{"compound": "a-InGaZnO4", "system": "Zn atom (bonded to 4 O; to 5 O without the defect; 2.41 Å from the defect) at interstitial H (charge -1; as a hydroxyl; nearest metals Zn at 2.4 Å, Ga at 2.7 Å, In at 2.8 Å, In at 2.9 Å and Zn at 3.3 Å)", "method": "r²SCAN", "remark": "not checked against measurements; a learned potential made the glass; metals trap two of the electrons, and in HSE06 such forms are almost never as stable as charge +1; includes a lasting rearrangement of the glass; without the cell's charged background, about 0.2 eV higher per unit of positive charge; with the core hole its sign may differ", "initial-state Zn 1s binding-energy shift (relative to its element's mean in the defect-free film) [eV]": 0.66, "initial-state Zn 1s binding-energy shift (relative to the same atom without the defect) [eV]": 0.67}